DFT results

Au₁₀In₃ (P6₃/m), (0001) slab / RPBE / adsorption energy of N by RPBE: 2.31 eV
SrMg₁₁Pt (C2/m), (110) slab / RPBE / adsorption energy of N by RPBE: -0.78 eV
Y₄BSe₃ (R3̄m), (011̄5) slab / RPBE / adsorption energy of N by RPBE: -2.30 eV
Fe₄CoAl₂ (R3̄m), (112̄0) slab / RPBE / adsorption energy of N by RPBE: -0.66 eV